DFT results

Formula	Space group	Case	Theory	Remark	Top optical phonon [cm⁻¹]
AlCoRuMo	No. 47	-	HSEsol	without LO-TO splitting	364
Ga2PdCo2IrMn2	No. 115	-	SevenNet-l3i5 (machine-learned potential)	without LO-TO splitting	246
In2Cu2AgAu	No. 156	-	PET-OMat-S (machine-learned potential)	without LO-TO splitting	169
C4Te6	No. 14	at 4 GPa	r2SCAN+D3(BJ)	without LO-TO splitting	1425
NaKRb4As2	No. 187	-	PET-OMAD-S (machine-learned potential)	without LO-TO splitting	148
Al8Cd	No. 139	-	PET-MAD-S 1.6 (machine-learned potential)	without LO-TO splitting	295
C18H10Cl2	No. 2	at 6 GPa	rVV10	doubtful: the cell isn't fully relaxed; without LO-TO splitting	3169
Cu2MoTi5	No. 139	-	EAM (force field)	without LO-TO splitting	285
B2 MoW	Pm-3m	-	LDA	without LO-TO splitting	187
GaMnNb	No. 107	-	MACE-MPA-0 (machine-learned potential)	without LO-TO splitting	195
double perovskite TaLaCa2O6	-	-	MACE-MPA-0 (machine-learned potential)	without LO-TO splitting	732
Cu2SrSiTe4	No. 23	-	PET-MAD-S 1.6 (machine-learned potential)	without LO-TO splitting	354
OsY6O12	No. 148	-	MACE-MPA-0 (machine-learned potential)	without LO-TO splitting	688
K4Na2PBi	P-6m2	-	PBEsol	without LO-TO splitting	174
Ag3Au8	No. 12	-	EAM (force field)	without LO-TO splitting	153
GaAlAg2Se4	No. 82	-	PBEsol	without LO-TO splitting	342